DFT results

At the HSE06 level, SnGe<sub>4</sub>Si<sub>7</sub> (Cm, No. 8) shows a computed band-gap energy of 0.8 eV.
At the WC level, the (110) surface of Ti-Mo-Ni compound Ti<sub>4</sub>MoNi (P4/mmm, No. 123) (4.4-Å-thick slab) shows a computed band-gap energy of 0.0 eV.